First-principles data

triclinic In2AlGaB2N6 (P1, #1), pressurized to 3 GPa; DFT-PBEsol; calculated energy gap: 1.70 eV
triclinic Be4Zn3CdSe8 (P1, #1); MACE-MPA-0 (machine-learned potential); Hill-averaged shear modulus G_H: 31.64 GPa; Hill-averaged Young's modulus: 81.62 GPa; largest normal-mode wavenumber at the simulation cell's Brillouin-zone center: 499.3 cm^-1; mixing enthalpy with respect to Pna21 BeZnSe2 and Pna21 BeCdSe2: 5.003 meV/atom; Voigt-Reuss-Hill Poisson ratio ν_VRH: 0.290; longitudinal sound velocity v_l (polycrystalline): 4.717 km/s